{"formula": "Mn4As3", "sg": "C2/m", "case": "(001) surface, ending in half a plane of Mn over As, Mn, As, Mn and MnAs", "xc": "DFT-r2SCAN", "work function [eV]": 4.25}
{"formula": "(102)-oriented tetragonal Ru2Ge3 surface", "case": "terminated by Ge over Ge and 2 Ru", "xc": "DFT-r2SCAN", "work function [eV]": 4.52}
{"formula": "(10-11)-oriented AgPt2Ni surface", "sg": "R-3m", "case": "terminated by Pt over Ni", "xc": "DFT-r2SCAN", "work function [eV]": 5.11}
{"formula": "(0001)-oriented Cr8Mn3AgS16 surface", "sg": "R3m", "case": "terminated by half a layer of Cr over Mn, 3 S, S, 3 Cr and S", "xc": "DFT-r2SCAN", "work function [eV]": 5.15}